Calculated properties

At the MEAM (force field) level, MnFe3 [Pm-3m] (+1.5% biaxial strain in the (001) plane) (remark: without LO-TO splitting) shows a highest zone-center phonon frequency of 218 cm-1.